rhombohedral AuCs3S2 (space group R-3c, No. 167) / r²SCAN+rVV10 / E(VB) − E(VB−1): 0.00 eV
monoclinic C13H13BrN2O5 (space group P21, No. 4) / r²SCAN+rVV10 / E(VB) − E(VB−1): 0.00 eV
C7H3Br2NO (space group P-1) / r²SCAN+rVV10 / E(VB) − E(VB−1): 0.00 eV
monoclinic IrAsP (space group P21, No. 4) / r²SCAN / E(VB) − E(VB−1): 0.00 eV
monoclinic InTl5Cl6 (space group C2/m, No. 12) / r²SCAN+rVV10 / E(VB) − E(VB−1): 0.64 eV
beta-potassium carbonate / r²SCAN / E(VB) − E(VB−1): 0.00 eV
tetragonal BeMgH4 (space group I41/amd, No. 141) / r²SCAN / E(VB) − E(VB−1): 0.00 eV
monoclinic C3H7N11O2 (space group Cc, No. 9) / r²SCAN+rVV10 / E(VB) − E(VB−1): 0.00 eV
monoclinic GaFrHP3O10 (space group C2, No. 5) / r²SCAN / E(VB) − E(VB−1): 0.08 eV
triclinic C15H7NO3S (space group P-1, No. 2) / r²SCAN+rVV10 / E(VB) − E(VB−1): 0.07 eV
C20H30N8O8 (space group P-1) / r²SCAN+rVV10 / E(VB) − E(VB−1): 0.38 eV
triclinic C7H13Cl2N3OPt (space group P-1, No. 2) / r²SCAN+rVV10 / E(VB) − E(VB−1): 0.01 eV
monoclinic yttrium fluorosulfide (space group C2/m, No. 12) / r²SCAN / E(VB) − E(VB−1): 0.23 eV
triclinic C14H24N6O12S2Zn (space group P-1, No. 2) / r²SCAN+rVV10 / E(VB) − E(VB−1): 0.01 eV
tetragonal NbAgNa2Se4 (space group I-42m, No. 121) / r²SCAN / E(VB) − E(VB−1): 0.00 eV
rhombohedral platinum(II) bromide (space group R-3m, No. 166) / r²SCAN+rVV10 / E(VB) − E(VB−1): 0.00 eV
orthorhombic Tl3PaPo4 (space group Cmmm, No. 65) / r²SCAN+rVV10 / E(VB) − E(VB−1): 0.67 eV
monoclinic NiS6F2 (space group C2/m, No. 12) / r²SCAN+rVV10 / E(VB) − E(VB−1): 0.26 eV
triclinic AgI4 (space group P1, No. 1) / r²SCAN+rVV10 / E(VB) − E(VB−1): 0.10 eV
K2PO3F (space group Pnma) / r²SCAN / E(VB) − E(VB−1): 0.00 eV
trigonal potassium aluminum molybdate (space group P-3m1, No. 164) / r²SCAN / E(VB) − E(VB−1): 0.08 eV
triclinic C28H20N2O4 (space group P-1, No. 2) / r²SCAN+rVV10 / E(VB) − E(VB−1): 0.16 eV
fassinaite (Pb2CO6S2) / r²SCAN / E(VB) − E(VB−1): 0.00 eV
K2CaCuBr5 (space group Cmc21) / r²SCAN+rVV10 / E(VB) − E(VB−1): 0.00 eV
Al10Si2O19 (space group Pm) / r²SCAN / E(VB) − E(VB−1): 0.32 eV
PbTe (space group P63/mmc) / r²SCAN+rVV10 / E(VB) − E(VB−1): 1.20 eV
hexagonal SrBa2I6 (space group P-62m, No. 189) / r²SCAN+rVV10 / E(VB) − E(VB−1): 0.00 eV
LiMg3(PO4)(P2O7) (space group Pnma) / r²SCAN / E(VB) − E(VB−1): 0.00 eV
rhombohedral Bi2Ge3Te6 (space group R-3m, No. 166) / r²SCAN+rVV10 / E(VB) − E(VB−1): 0.07 eV
tetragonal Ag2PoI4 (space group I4/m, No. 87) / r²SCAN+rVV10 / E(VB) − E(VB−1): 0.47 eV
tetragonal Li7O2Cl3 (space group I4/mmm, No. 139) / r²SCAN / E(VB) − E(VB−1): 0.00 eV
monoclinic BeRaSiO4 (space group Cm, No. 8) / r²SCAN / E(VB) − E(VB−1): 0.04 eV